DFT results

| Crystal | Symmetry | Functional | Remark | Bulk modulus [GPa] |
|---|---|---|---|---|
| Nb2Ir6Al3Si | I4mm | MACE-MPA-0 (machine-learned potential) | - | 273 |
| MgGa2 | I4/mmm | PET-OMat-S (machine-learned potential) | - | 41 |
| Mg3RuPd2Ge3 | P-62m | r²SCAN | - | 112 |
| YbGa | Pm-3m | PBEsol | doubtful: two programs disagree under PBEsol | 47 |
| SrNiCuSi | P-6m2 | PET-OMat-S (machine-learned potential) | - | 70 |
| Hf5Ru6Sn | Immm | PBEsol | - | 214 |
| CdHg4SeS4 | P1 | PET-OMAD-S (machine-learned potential) | - | 56 |
| Rh3Pt | I4/mmm | PBEsol | doubtful: it relaxed to a cell whose proportions differ from the given one's by over 8% | 295 |
| HfV3Co4Si4 | Pm | SevenNet-0 (machine-learned potential) | - | 199 |
| HfTa5Mo6 | Immm | PBEsol | - | 233 |
| CdHg5Se6 | P31m | r²SCAN | - | 50 |
| MgAg2Cu | I-4m2 | PET-OMat-S (machine-learned potential) | - | 82 |
| Y2AgSn | P4/mmm | HSE06 | - | 67 |
| Mg2NbAs3 | Cmc21 | PET-MAD-S 1.6+D3(BJ) (machine-learned potential) | - | 63 |
| Au5In5Sn2Bi3 | R3m | PET-OMAD-S (machine-learned potential) | - | 65 |
| Hf5S7Se3 | Cm | rVV10 | - | 38 |
| Fe3PdPtNi2 | P-1 | MACE-MPA-0 (machine-learned potential) | - | 177 |
| CsTlTe | P3m1 | PET-MAD-S 1.6 (machine-learned potential) | - | 14 |
| Cd4ZnSTe4 | R3m | Stillinger-Weber (force field) | - | 48 |
| BaTl2S2 | R-3m | rVV10 | - | 29 |
| Hf3C | P6_322 | PBEsol | - | 150 |
| Cs4Pd2Te3Se | Pm | r²SCAN | - | 24 |
| CsKPt2O4 | Amm2 | MACE-MPA-0 (machine-learned potential) | doubtful: it relaxed to a cell whose proportions differ from the given one's by over 8% | 35 |
| Sc4CSeS2 | I4/mmm | HSE06 | - | 108 |
| NbFe2In | Fm-3m | PBEsol | - | 213 |
| Hf2ZrVN4 | R3m | PBEsol | - | 282 |
| LuH2Br | R-3m | BEEF-vdW | - | 26 |
| VHf2NbC4 | C2/m | PBEsol | - | 280 |
| Ta2MoFe | Fm-3m | EAM (force field) | - | 184 |
| Y2Sb | I4/mmm | SevenNet-0 (machine-learned potential) | - | 60 |
| Ru11Rh3 | P3m1 | HSE06 | - | 348 |
| In2Al2BAs5 | Cm | PET-OMat-S+D3(BJ) (machine-learned potential) | - | 70 |